{"formula": "isolated Cu adatom on one Au layer pseudomorphic with W(110)", "xc": "r2SCAN+rVV10", "remark": "the added element's arrangement is assumed", "energy change when the adatom swaps with a surface atom [eV]": -0.525}
{"formula": "single Ru adatom on Cu(111) with Ta in a quarter of its top layer", "xc": "r2SCAN+rVV10", "remark": "the adatom is metastable, as it's lower once it enters or rearranges the surface; the added element's arrangement is assumed", "energy change when the adatom swaps with a surface atom [eV]": -1.536}